Simulation summary

The fluorine–manganese complex (F_i–Mn_Ga) in GaN (charge 0, spin 3/2, about Cs symmetry, nucleus: Ga with 4 N at 1.93 to 1.94 Å, 3.26 Å from the atom with the most spin, mean of 2 alike) was studied in PBEsol on HSE06 geometries (remark: the isotropic part lacks core polarization), where its A_iso(⁶⁹Ga) equals 27.3 MHz and its anisotropic part (A∥ − a_iso)/2 of the ⁶⁹Ga hyperfine interaction equals 1.90 MHz.

Within PBEsol on HSE06 geometries, Li on Ga's site in β-Ga2O3 [C2/m] (charge -1, spin 1/2, on the Ga site with 4 O at a mean 1.84 Å, about Cs symmetry, nucleus: Ga with 6 O at 1.93 to 2.10 Å, 2.01 Å from the atom with the most spin, mean of 2 alike) (remark: the isotropic part lacks core polarization) is found to have an A_iso(⁶⁹Ga) of -67.7 MHz and an anisotropic part (A∥ − a_iso)/2 of the ⁶⁹Ga hyperfine interaction of -0.73 MHz.

Within PBEsol on HSE06 geometries, a tungsten interstitial defect (W_i) in GaAs (charge +1, spin 1/2, about C3v symmetry, nucleus: Ga with 4 As at 2.44 to 2.48 Å, 4.68 Å from the atom with the most spin, mean of 6 alike) (remark: the isotropic part lacks core polarization) is found to have an A_iso(⁶⁹Ga) of -10.7 MHz and an anisotropic part (A∥ − a_iso)/2 of the ⁶⁹Ga hyperfine interaction of -0.38 MHz.